Calculated properties

GGA-PBEsol run on Ga2NP (R3m), S substituting for N, 1 in 7 finished: N(E) within ~0.4 eV of EF = 0.102 states/eV per atom
HSE06+D3(BJ) run on orthorhombic cadmium diphosphide, neutral vacancy on the phosphorus sublattice (site 1 of 2), 24-atom cell finished: calculated widest band gap in the vicinity of the Fermi level = 0.661 eV, calculated HOMO-LUMO gap = 0.550 eV, total magnetization of the cell = 1 Bohr magnetons, maximum spin magnetic moment on a single atom = 0.219 Bohr magnetons; vs experimental value: undoped CdP2 (phase not stated): band gap = 2.02 eV
r²SCAN run on orthorhombic ordered PtGe0.5Si0.5 (010) (Pmc21, No. 26), 12.2 Å film finished: N(E) within ~0.2 eV of EF = 0.410 states/eV per atom
optB88-vdW run on tetragonal ordered AlP0.2As0.8 (I-4m2, No. 119), lead dopant on an aluminum site (site 3 of 3), 1 in 25 (remark: doubtful: the moment doesn't fit the electron count, so bands are partly filled on this k-mesh) finished: total magnetization of the cell = 0.758 Bohr magnetons, maximum spin magnetic moment on a single atom = 0.097 Bohr magnetons